DFT results

| Formula | Case | Method | Remark | Base-10 logarithm of the per-site net rate in s⁻¹ at 150 °C, assuming no competing reactions | Base-10 logarithm of the per-site net rate in s⁻¹ at 250 °C, assuming no competing reactions | Base-10 logarithm of the per-site net rate in s⁻¹ at 350 °C, assuming no competing reactions | Base-10 logarithm of the per-site net rate in s⁻¹ at 450 °C, assuming no competing reactions |
|---|---|---|---|---|---|---|---|
| amorphous SiO2 with 4.1×10¹⁴ OH/cm² | reaction OH* + MeSH → SMe* + H2O (MeSH = methanethiol), 1.45 nm² cell, gas at 10 Pa | transition-state theory on HSE06-D3(BJ)//r2SCAN+rVV10 | r2SCAN+rVV10 missed its lab check on sticking probabilities; one patch of a glass that a learned potential made; the adsorbed and transition states count from slightly different forms of the surface; the reference surface relaxed to a lower form; the slab has a lower form | -13.6 | -11.1 | -9.4 | -8.1 |